Calculated properties

optB88-vdW//r2SCAN+rVV10 run on hydroxylated monoclinic ZrO2(-111), with 4.5 bridging OH per nm², full inhibitor layer of bis(dimethylamino)dimethylsilane (bound by SiMe2(NMe2)2 + H* → SiC4H12N* + C2H7N), 1.33 nm² cell, 2.3 molecules per nm² (remark: r2SCAN+rVV10 missed its lab check on layers' densities and losses) finished: mean reaction energy per molecule = -1.64 eV, reaction energy of putting back the most weakly held molecule = -1.59 eV